Calculated properties

Si27C18O45H54 model of organosilicate glass (SiCOH) with a methyl-to-silicon ratio of 2:3, reaction Si-O + HF → Si-F + H-O of one molecule with one Si-O bond, at one 1.63 Å bond picked as typical, with the attacked Si bonded to 3 O and 1 C, and the leaving O to 2 Si at an angle of 145° to the bond
functional: r²SCAN+rVV10
remark: the glass is a bond-switching model
zero-point vibrational energy correction for the pre-reactive complex with respect to the separated molecule and glass: 0.07 eV
ΔE_ZPE at the TS (vs. free gas + empty glass): 0.03 eV
zero-point contribution to the energy of reaction (referenced to the isolated molecule and pristine glass): 0.09 eV